Simulation summary

| formula | symmetry | case | functional | remark | energy of formation [eV] |
|---|---|---|---|---|---|
| Ga5Al2P5As2 | Cm | neutral P vacancy (VP) (site 1 of 5), supercell size: 28 atoms, reference: pure elements | SCAN+rVV10 | doubtful: it includes the strain energy of another functional's geometry | 3.77 |